First-principles data

compound & symmetry & case & theory & specific surface energy [J/m²] \\
\hline
CaTe2O5 & P21/c & (011) surface & r2SCAN+rVV10 & 0.54 \\
La6Ir2Pt (2-1-12) surface & P-31m & - & r2SCAN meta-GGA & 0.78 \\